## polar o-phase (Pca21) Hf₀.₅Zr₀.₅O₂ (001) film with 6 layers of metal ions and vacuum on both sides, polar along c, alternating Hf/Zr cation planes, 26 Å² surface cell with 2 HF added per face, faces named after the polarization direction as cut
r²SCAN+rVV10 results
remark: not checked against measurements; the film left that phase as it relaxed, and what it became depends on the search; rough, as the bare film leaves this phase
total-energy change on adsorption per HF added to the pristine slab (negative if stabilizing): -2.414 eV

## polar o-phase (Pca21) ZrO₂ (011) film with 8 layers of metal ions and vacuum on both sides, 3 adsorbed H₂O per face in a 38 Å² cell, negative face given 1 H⁺ taken from the positive face, polar direction c
LDA on r²SCAN+rVV10 geometries results
remark: not checked against measurements; rough, as the bare film leaves this phase
change in total energy per cell when the adsorbate-free film takes up H₂O (negative if stabilizing): -9.085 eV

## polar o-phase (Pca21) HfO₂ (101) film with 8 layers of metal ions and vacuum on both sides, polarization along c, H₂O adsorbed on both sides, 5 per side per 36 Å² surface cell
r²SCAN on r²SCAN+rVV10 geometries results
remark: the same calculation in r2SCAN+rVV10 missed its lab check; includes the effect of the field from its faces' net charge; it may have no barrier to the lower form; only metastable
total-energy change on adsorption per H₂O added to the pristine slab (negative if stabilizing): -1.207 eV